SrCu<sub>2</sub>GeS<sub>4</sub> in No. 154 by DFT-r2SCAN => shear modulus 33 GPa, Young's modulus E 85 GPa
NaTaWO<sub>6</sub> in No. 74 by DFT-r2SCAN => shear modulus 95 GPa, Young's modulus E 228 GPa
Zr<sub>2</sub>MoPd in No. 123 by r2SCAN+rVV10 => shear modulus 47 GPa, Young's modulus E 127 GPa
ErAsSe in No. 62 by r2SCAN+rVV10 => shear modulus 59 GPa, Young's modulus E 143 GPa
BaNb7O9 in P4/mmm by DFT-r2SCAN => shear modulus 131 GPa, Young's modulus E 328 GPa
Ca<sub>3</sub>PtAs<sub>2</sub> in No. 62 by r2SCAN+rVV10 => shear modulus 33 GPa, Young's modulus E 83 GPa
AgSb<sub>4</sub>Se<sub>7</sub> in No. 164 by r2SCAN+rVV10 => shear modulus 18 GPa, Young's modulus E 47 GPa
GeMoO<sub>2</sub> in No. 2 by DFT-r2SCAN => shear modulus 49 GPa, Young's modulus E 129 GPa
Gd<sub>2</sub>Ti<sub>2</sub>O<sub>7</sub> pyrochlore by DFT-r2SCAN => shear modulus 107 GPa, Young's modulus E 273 GPa
Cs<sub>3</sub>Tb<sub>2</sub>Br<sub>9</sub> in No. 167 by r2SCAN+rVV10 => shear modulus 8 GPa, Young's modulus E 20 GPa
CoIr in P-6m2 by DFT-r2SCAN => shear modulus 147 GPa, Young's modulus E 376 GPa
TiTc in Pm-3m by DFT-r2SCAN => shear modulus 74 GPa, Young's modulus E 200 GPa
AgHg<sub>2</sub>GaTe<sub>4</sub> in No. 121 by DFT-r2SCAN => shear modulus 16 GPa, Young's modulus E 42 GPa
Ti<sub>6</sub>GaC<sub>4</sub> in No. 63 by DFT-r2SCAN => shear modulus 142 GPa, Young's modulus E 344 GPa
CdZnGe<sub>2</sub>As<sub>4</sub> in No. 82 by DFT-r2SCAN => shear modulus 37 GPa, Young's modulus E 93 GPa
Te<sub>3</sub>Se in No. 12 by r2SCAN+rVV10 => shear modulus 9 GPa, Young's modulus E 25 GPa
ThSc<sub>2</sub> in No. 63 by DFT-r2SCAN => shear modulus 18 GPa, Young's modulus E 49 GPa
CuIn<sub>31</sub>Sn<sub>16</sub>Se<sub>16</sub> in No. 3 by r2SCAN+rVV10 => shear modulus 17 GPa, Young's modulus E 45 GPa
LiCo<sub>11</sub>Ga<sub>24</sub> in No. 139 by DFT-r2SCAN => shear modulus 68 GPa, Young's modulus E 173 GPa
Mg<sub>3</sub>PaN<sub>4</sub> in No. 13 by DFT-r2SCAN => shear modulus 76 GPa, Young's modulus E 195 GPa
HgCd4Ga2Se8 in I-4m2 by r2SCAN+rVV10 => shear modulus 17 GPa, Young's modulus E 45 GPa
Rb<sub>6</sub>Na<sub>4</sub>Tl<sub>12</sub>Pb in No. 204 by r2SCAN+rVV10 => shear modulus 12 GPa, Young's modulus E 30 GPa
Zn<sub>2</sub>As<sub>2</sub>O<sub>7</sub> in No. 12 by DFT-r2SCAN => shear modulus 23 GPa, Young's modulus E 66 GPa
LaFeGe<sub>3</sub> in No. 107 by DFT-r2SCAN => shear modulus 52 GPa, Young's modulus E 129 GPa
RhPtBeZn in F-43m by DFT-r2SCAN => shear modulus 86 GPa, Young's modulus E 227 GPa
Sc<sub>2</sub>Zr in No. 12 by DFT-r2SCAN => shear modulus 42 GPa, Young's modulus E 103 GPa
Tl<sub>2</sub>CdSnTe<sub>4</sub> in No. 121 by r2SCAN+rVV10 => shear modulus 15 GPa, Young's modulus E 38 GPa
wolframite-type MgWO4 in P2/c by DFT-r2SCAN => shear modulus 67 GPa, Young's modulus E 175 GPa
PbBi2Po2S2 in R-3m by r2SCAN+rVV10 => shear modulus 21 GPa, Young's modulus E 52 GPa
scheelite-type BiAsO<sub>4</sub> by r2SCAN+rVV10 => shear modulus 46 GPa, Young's modulus E 125 GPa
Hf<sub>5</sub>Sn<sub>4</sub> in No. 193 by DFT-r2SCAN => shear modulus 70 GPa, Young's modulus E 175 GPa
HfRhGa in Pnma by DFT-r2SCAN => shear modulus 39 GPa, Young's modulus E 109 GPa